{"compound": "CrMnRu4", "space_group": "Amm2", "method": "DFT (r2SCAN)", "Cr 3d orbital occupancy per atom": 4.9, "mean energy of the filled chromium 3d states measured from the Fermi level [eV]": -2.17, "Mn 3d orbital occupancy per atom": 5.6, "mean energy of the filled manganese 3d states measured from the Fermi level [eV]": -2.97, "Ru 4d orbital occupancy per atom": 7.3, "mean energy of the filled ruthenium 4d states measured from the Fermi level [eV]": -3.08}
{"compound": "Ti2GeC", "space_group": "R-3m", "method": "DFT (r2SCAN)", "optical reflectivity R at 450 nm [%]": 52, "optical reflectivity R at 550 nm [%]": 50, "optical reflectivity R at 633 nm [%]": 48, "optical reflectivity R at 650 nm [%]": 48}